r2SCAN with spin-orbit coupling, by independent particles and with the shift to HSE06's gap, at long wavelengths predicts that BiS₆Sb₃ in No. 11 (gap: HSE06, wavelength: 589, thickness: 500) has a static refractive index (independent-particle approximation with spin-orbit coupling) of 3.48 and a static birefringence Δn (IPA, with SOC) of 0.471.